r2SCAN+rVV10 predicts that tetragonal thorium nitride bromide in P4/nmm has a bulk over shear modulus of 1.50, a longitudinal sound speed of 3.65 km/s, a transverse sound speed of 2.17 km/s, a mean sound speed of 2.40 km/s, a Debye temperature of 258 K and a minimum lattice thermal conductivity of 0.58 W/(m K).

r2SCAN shifted to the HSE06 gap gives triclinic Ce1 K4 O12 Pu3 in P$\bar{1}$ a calculated onset above band gap of 0.22 eV, an onset of direct absorption at 10 per μm of 2.67 eV, a direct absorption at 589 nm of 0.00 per μm and an efficiency of an ideal solar cell 0.5 μm thick by direct absorption of 10.0 %.

r2SCAN gives AgMnOTe in P4/nmm a sizes of spin moments (with spin-orbit coupling, Mn) of 3.73 μB.

r2SCAN+rVV10 gives monoclinic NH$_{4}$CN$_{7}$ in P2$_{1}$ an electron mass (along b) of 6.6 m_e.

r2SCAN gives hexagonal Al3 Ge2 Rh1 Zr3 in P$\bar{6}$2m a mean Bader basin volume (Zr) of 15.2 Å³, a mean Bader basin volume (Rh) of 30.3 Å³, a mean Bader basin volume (Al) of 9.1 Å³ and a mean Bader basin volume (Ge) of 26.0 Å³.

r2SCAN predicts that hexagonal Ge7 Pt9 Sc5 in P$\bar{6}$ has an energy of formation of -0.97 eV/atom.

r2SCAN+U+rVV10 gives monoclinic Cl6 Ti1 Tl3 in P2$_{1}$/c a net moment of 0.10 μB/atom.

r2SCAN+rVV10 gives tetragonal In1 K2 Te4 Tl1 in I$\bar{4}$2m a field gradient Vzz (In) of -1.84 ×10²¹ V/m², a field gradient's asymmetry (In) of 0.00, a quadrupole coupling size (In) of 34.4 MHz, a highest NQR line (In) of 5.73 MHz, a field gradient Vzz (Te) of -42.0 ×10²¹ V/m² and a field gradient's asymmetry (Te) of 0.40.

r2SCAN+U gives Li5NiF8 in Cmmm an electrons per atom (filled shells, Ni 3d) of 7.9, a band centre from the valence band top (filled shells, Ni 3d) of -3.16 eV, an electrons per atom (filled shells, F 2p) of 5.7 and a band centre from the valence band top (filled shells, F 2p) of -2.45 eV.

r2SCAN predicts that tetragonal Li4 S1 Se1 in P4/mmm has an energy of formation of -1.46 eV/atom.

r2SCAN+rVV10 predicts that Ag2HgGeTe2S2 in C2 has an elastic constant (C44) of 18.8 GPa, an elastic constant (C55) of 12.2 GPa, an elastic constant (C66) of 19.3 GPa, an elastic constant (C15) of -5.1 GPa, an elastic constant (C25) of 0.7 GPa and an elastic constant (C35) of 5.6 GPa.

r2SCAN gives triclinic Ag1 Lu3 O6 in P$\bar{1}$ a hole mass (at 3° from b) of 0.66 m_e and a hole mass (at 4° from a) of 6.2 m_e.

r2SCAN+rVV10 predicts that K3Nd2YSe6 in C2/m (remark: 4f levels left out) has an energy above hull of 3 meV/atom and a density of 4.49 g/cm³.

HSE06 gives UICl2 in Cmcm a calculated least direct gap of 2.24 eV.

r2SCAN predicts that orthorhombic Ca3 La3 Ni4 in Amm2 has an elastic constant (C44) of 4.0 GPa, an elastic constant (C55) of 15.4 GPa and an elastic constant (C66) of 17.3 GPa.

r2SCAN+rVV10 gives monoclinic CsC$_{6}$HO$_{4}$Cl$_{2}$·2H$_{2}$O in P2$_{1}$/c a nearest neighbours (H–O) of 0.97 Å, a nearest neighbours (C–O) of 1.23 Å, a nearest neighbours (C–C) of 1.37 Å, a nearest neighbours (C–Cl) of 1.73 Å and a nearest neighbours (Cs–O) of 3.03 Å.

r2SCAN predicts that monoclinic Co1 Sn1 Y1 in C2/m has a states at the Fermi level of 0.54 per eV per atom.

r2SCAN gives hexagonal B2 Ca1 La1 Pd8 in P6/mmm a reflectance (450 nm) of 56 %, a reflectance (550 nm) of 57 %, a reflectance (633 nm) of 58 % and a reflectance (650 nm) of 57 %.

r2SCAN predicts that monoclinic Ag4 Au3 Pd2 in C2/m has an electrons per atom (filled shells, Pd 4d) of 9.5, a band centre from the Fermi level (filled shells, Pd 4d) of -2.16 eV, an electrons per atom (filled shells, Ag 4d) of 9.9, a band centre from the Fermi level (filled shells, Ag 4d) of -4.54 eV, an electrons per atom (filled shells, Au 5d) of 9.8 and a band centre from the Fermi level (filled shells, Au 5d) of -4.25 eV.

r2SCAN predicts that tetragonal Ir2 Mg1 Y3 in P4/mmm has a reflectance (450 nm) of 40 %, a reflectance (550 nm) of 45 %, a reflectance (633 nm) of 49 % and a reflectance (650 nm) of 52 %.

r2SCAN+rVV10 gives monoclinic O6 Sr1 Te2 Tl2 in C2/m a hole mass (normal to the ab plane) of 0.57 m_e, a hole mass (along b) of 1.1 m_e and a hole mass (along a) of 3.2 m_e.

r2SCAN predicts that orthorhombic Al2 Sc2 Y1 in Cmcm has a plasma frequency of 2.76 eV, a rms Fermi velocity of 3.23 ×10⁵ m/s, a resistivity times mean free path of 22.1 ×10⁻¹⁶ Ω m², a lowest plasma frequency of 1.94 eV, a highest plasma frequency of 3.38 eV and a resistivity times mean free path along best axis of 14.2 ×10⁻¹⁶ Ω m².

r2SCAN predicts that tetragonal Al1 Ba4 Zn4 in P4$_{2}$/n has a states at the Fermi level per eV per atom of its element (Ba 5d) of 1.27, a states at the Fermi level per eV per atom of its element (Zn 3d) of 0.008 and a states at the Fermi level per eV per atom of its element (Al 3p) of 0.59.

r2SCAN+rVV10 predicts that triclinic C$_{16}$H$_{6}$AuCuF$_{10}$N$_{2}$ in P1 has an energy of formation of -0.47 eV/atom.

r2SCAN predicts that monoclinic Ca4 Pd3 in C2/c has a volume of 25.5 Å³/atom.

r2SCAN+rVV10 predicts that monoclinic C$_{13}$H$_{8}$Br$_{3}$CuN$_{2}$O in Pc has a mean Bader basin volume (N) of 14.9 Å³, a mean Bader basin volume (H) of 5.6 Å³, a mean Bader basin volume (Cu) of 17.6 Å³, a mean Bader basin volume (C) of 9.6 Å³, a mean Bader basin volume (O) of 13.7 Å³ and a mean Bader basin volume (Br) of 35.1 Å³.

r2SCAN+rVV10 predicts that orthorhombic Cs1 Te5 Ti1 U1 in Pmma has a mean Bader charge (Cs) of 0.79 e, a mean Bader charge (U) of 1.70 e, a mean Bader charge (Ti) of 1.43 e and a mean Bader charge (Te) of -0.78 e.

r2SCAN shifted to the HSE06 gap predicts that trigonal F6 Tc1 Zn1 in P$\bar{3}$1c has a refractive index at long wavelengths of 1.63, an electronic permittivity of 2.65, a refractive index at 589 nm of 1.65, a birefringence at long wavelengths of 0.019, a birefringence at 589 nm of 0.020 and a Abbe number of 47.

r2SCAN+rVV10 gives C12H18NiO4 in P-1 an energy above hull of 131 meV/atom, a cohesive energy of 4.64 eV/atom and a density of 1.62 g/cm³.

r2SCAN+rVV10 predicts that Ag2Sn3Se8 in C2/m has a states at Fermi level with spin-orbit coupling of 0.31 per eV per atom.

r2SCAN+rVV10 gives Sr2LaAgTe4 in P2/m a bulk over shear modulus of 2.22, a longitudinal sound speed of 3.46 km/s, a transverse sound speed of 1.84 km/s, a mean sound speed of 2.05 km/s, a Debye temperature of 188 K and a minimum lattice thermal conductivity of 0.38 W/(m K).

r2SCAN+rVV10 gives triclinic Ga2 Hg1 S1 Se3 in P1 an energy of formation of -0.61 eV/atom.